First-principles data

compound  space group  case  method  remark  smallest-magnitude principal value of the ⁹³Nb hyperfine tensor [MHz]  principal component of A(⁹³Nb) with the second-largest absolute value [MHz]  ⁹³Nb principal hyperfine coupling constant of largest magnitude [MHz]  core-polarization contribution to the ⁹³Nb isotropic hyperfine coupling constant [MHz]
zinc-blende SiGe  No. 216  niobium-for-silicon substitution, an ordered alloy, charge 0, spin 1/2, about D2d symmetry, nucleus: Nb with 4 Ge at 2.54 Å, part of the defect and with the most spin  HSE06 hybrid DFT  transition-metal guests' couplings missed their lab check; much of the isotropic part may be the PAW potential's error; the PAW potential put a test molecule's isotropic part far off; the orbital term is left out, and may be large  21.7  21.7  -185  -37.3
baddeleyite-type hafnium(IV) oxide  -  silicon-for-hafnium substitution adjacent to a niobium-for-hafnium substitution, charge -1, spin 1, about C1 symmetry, nucleus: Nb with 7 O at 2.10 to 2.31 Å, part of the defect and with the most spin  HSE06 hybrid DFT  transition-metal guests' couplings missed their lab check; much of the isotropic part may be the PAW potential's error; the PAW potential put a test molecule's isotropic part far off; the orbital term is left out, and may be large  -196  -236  -283  -42.7
Ge (germanium)  -  substitutional niobium, at the measured lattice, charge -1, spin 1, about Td symmetry, nucleus: Nb with 4 Ge at 2.53 Å, part of the defect and with the most spin  HSE06 hybrid DFT  transition-metal guests' couplings missed their lab check; much of the isotropic part may be the PAW potential's error; the PAW potential put a test molecule's isotropic part far off; the orbital term is left out, and may be large  -48.6  -48.6  -48.6  -32.1